## KFe3(HPO4)2(H2PO4)F2 in C2/c
r2SCAN+U results
phosphorus 3p occupation number per atom: 1.1
occupied P 3p band center relative to the valence band maximum: -7.22 eV
oxygen 2p occupation number per atom: 5.1
occupied O 2p band center relative to the valence band maximum: -5.02 eV
fluorine 2p occupation number per atom: 5.7
occupied F 2p band center relative to the valence band maximum: -5.32 eV

## ScBaSb in P4/nmm, #129
r2SCAN+rVV10 results
product of resistivity and electron mean free path along the least favourable axis: 48.0 ×10⁻¹⁶ Ω m²
spin polarisation of the current: 63 %

## Cd$_{2}$AuLi$_{2}$ in C2/m, #12
DFT-r2SCAN results
colour parameter L*: 92
redness (a*): -4
CIELAB b*: 9
CIELAB chroma C*: 10

## Mn2Fe5Al in I4/mmm
DFT-r2SCAN results
remark: metallic, and in good metals electrons carry most of the heat
Pugh's ratio B/G: 2.44
longitudinal wave velocity: 5.65 km/s
transverse wave speed c$_{T}$: 2.91 km/s
mean sound speed: 3.26 km/s
Debye temperature T$_{D}$: 419 K
κ$_{ph}$,min: 1.2 W/(m·K)

## Na2Ni(SO4)2·4H2O in P21/c
r2SCAN+U results
calculated E$_{g}$^dir: 4.82 eV

## PtN$_{2}$Se$_{2}$ in C2/m, #12
DFT-HSE06 results
calculated energy band gap: 1.99 eV

## C2H8N4O6Zn in P-1
r2SCAN+rVV10 results
zinc electric field gradient (V$_{zz}$): 1.28 ×10²¹ V/m²
Zn-site field-gradient asymmetry parameter: 0.25
modulus of the zinc nuclear quadrupole coupling e²Qq/h: 3.79 MHz
highest nuclear quadrupole resonance frequency of zinc: 1.12 MHz

## Ag$_{2}$CuPt in P4mm, #99
DFT-r2SCAN results
density of states at the Fermi level with spin-orbit coupling: 0.33 per eV per atom